First-principles data

| formula | case | theory | remark | result |
|---|---|---|---|---|
| HCOOH(ads) → CHOH(ads) + O(ads) on Ru(0001) at a F precoverage of 11.8 nm⁻² | in-plane cell area 1.02 nm² | harmonic transition-state theory on RPBE//rev-vdW-DF2 | - | log10 k_fwd (s⁻¹) at 200 °C -11.9; log10 k_fwd (s⁻¹) at 300 °C -7.8; log10 k_fwd (s⁻¹) at 400 °C -4.9; 300 °C reverse rate constant per site at unit coverages, log10(k/s⁻¹) 8.8; log10 γ (reaction probability per gas-phase collision with the surface, no blocking by the layer, 300 °C) -21.1 |
| the reaction CHC(O)CHC(CH)O* → CHC(O)CC(CH)O* + H* on Ir(100) | - | harmonic transition-state theory on r2SCAN+rVV10//rev-vdW-DF2 | the same calculation in rev-vdW-DF2 missed its lab check on barriers; the barrier may be far too high, as the top wasn't joined to the reactant; no saddle, as the path falls straight to the products | log10 k_fwd (s⁻¹) at 200 °C 8.4; log10 k_fwd (s⁻¹) at 300 °C 9.5; log10 k_fwd (s⁻¹) at 400 °C 10.3; 300 °C reverse rate constant per site at unit coverages, log10(k/s⁻¹) 3.9 |